At the harmonic transition-state theory on r²SCAN+rVV10//rev-vdW-DF2 level, IrCl3* → IrCl2* + Cl* on Ir(111) precovered with 7.8 CH3/nm² (slab cell with a surface area of 1.03 nm²) (remark: the same calculation in rev-vdW-DF2 missed its lab check on clean surfaces' barriers; may be too fast, as any rise to the separated fragments isn't counted) shows a log10 of the forward rate constant in s⁻¹ (200 °C) of 3.4, a log10 of the forward rate constant in s⁻¹ (300 °C) of 5.1, a log10 of the forward rate constant in s⁻¹ (400 °C) of 6.3 and a log10 of the reaction probability per collision from the gas (300 °C, if the layer doesn't block it) of 0.0.